First-principles data

1. monoclinic zirconia, C–H complex (C_O–Hᵢ), charge 0, spin 1/2, on the O site with 3 Zr at a mean 2.09 Å, about C1 symmetry, nucleus: Zr with 6 O at 2.04 to 2.29 Å and 1 C at 2.33 Å, 2.33 Å from the atom with the most spin: DD-PBE0 on HSE06 geometries (remark: this charge is never the stable one; the isotropic part is numerically unsure by about 3 MHz; the isotropic part lacks core polarization) isotropic ⁹¹Zr hyperfine coupling a -39.0 MHz
2. In-Ga-Zn oxide (amorphous, 2:1:2 metal atomic ratio), O atom (bonded to 3 In and 1 Zn; 3.23 Å from the defect) at an O vacancy (charge 0; the missing O was bonded to 1 In and 3 Zn; nearest metals Zn at 1.5 Å, Zn at 1.6 Å, In at 2.0 Å, Zn at 3.1 Å and Ga at 3.6 Å): LAK on r2SCAN geometries (remark: such values missed their lab check; a learned potential made the glass) quadrupole coupling C_Q of ¹⁷O -1.63 MHz
3. the gas-phase dissociation AlCl(NiPr2) → Al(NiPr2) + Cl: ωB97M-V//ωB97X-D3(BJ) (remark: not checked against measurements) bond dissociation energy at 0 K 3.19 eV
4. IGZO (P2/m, #10), Fe dopant on a Ga site, Ga and Zn ordered in rows, charge +1, spin 2, about Cs symmetry, nucleus: Zn with 4 O at 1.97 to 2.00 Å, 3.33 Å from the atom with the most spin, mean of 2 alike: DFT-HSE06 (remark: the sign means little, as η is near 1) quadrupole coupling eQVzz/h of ⁶⁷Zn 7.86 MHz, field-gradient asymmetry η 0.95
5. [NiCl(H₂O)₅]⁺(aq) + Cl⁻(aq) ⇌ [NiCl₂(H₂O)₄](aq) + H₂O: r2SCAN-D4/SMD//B3LYP-D4 with no outer waters (remark: the same calculation in ωB97M-V/SMD missed its lab check; the method's mean absolute error on like measurements is 8.8 log units) log10 of the binding constant at 25 °C 6.1
6. free-standing defect-free H-phase WSe₂ monolayer with one Mo adatom, at 6% biaxial tensile strain: r2SCAN+rVV10 (remark: this method missed its lab check; may not be converged) energy relative to the free atom (at the transition state for passing through) -1.03 eV, energy relative to bulk Mo (at the transition state for passing through) 4.96 eV
7. gas-phase reaction [CdBr2]2 → 2 CdBr2: ωB97M(2)//PBE0-D3(BJ) (remark: not checked against measurements) dissociation enthalpy at 298 K 89.8 kJ/mol
8. WC-type ruthenium monoboride: r2SCAN+rVV10//rev-vdW-DF2 (remark: not checked against measurements) harmonic free energy of formation at 200 °C -0.365 eV/atom, harmonic free energy of formation at 300 °C -0.365 eV/atom, harmonic free energy of formation at 400 °C -0.365 eV/atom
9. dissociation of adsorbed N₂H₄ into adsorbed NH₂NH and H on Mo(110) with 1.7 preadsorbed Cp ligands per nm², A = 1.75 nm²: harmonic transition-state theory on rev-vdW-DF2 (remark: this method missed its lab check on clean surfaces' barriers) log10 of the forward rate constant in s⁻¹ (200 °C) 9.5, log10 of the forward rate constant in s⁻¹ (300 °C) 10.1, log10 of the forward rate constant in s⁻¹ (400 °C) 10.5, log10 of the backward rate constant in s⁻¹ (300 °C, per site at unit coverages) -1.9
10. the aqueous conversion of [Fe(C6H5N3)(H2O)5]²⁺ (octahedral, quintet, ligand bound by 1 ring N, protonated at ring N) to [Fe(C6H5N3)(H2O)4]²⁺ (trigonal bipyramidal, quintet, ligand bound by 1 ring N, protonated at ring N), balanced by liquid water; ligand, in any protonation state: benzotriazole: r2SCAN-D4/SMD//B3LYP-D4 with no outer waters (remark: not checked against measurements) standard Gibbs energy change at 25 °C 17.5 kJ/mol
11. gas-phase dissociative electron attachment e⁻ + AlH(nPr) → AlH⁻ + nPr: CCSD(T)//ωB97X-D3(BJ) (remark: not checked against measurements) thermochemical threshold energy at 0 K 1.51 eV
12. one Ru atom on free-standing pristine monolayer 1H-MoTe2, where it lands, in a periodic sheet of 63 atoms: HSE06+rVV10 on r2SCAN+rVV10 geometries highest filled level relative to the vacuum (on the atom's side) -5.07 eV, lowest empty level relative to the vacuum (on the atom's side) -3.68 eV